Simulation summary

tetragonal Li₂MgGeSe₄ [#82] was studied in PET-OMat-S+D3(BJ) (machine-learned potential), where its bulk modulus B_0 equals 37 GPa.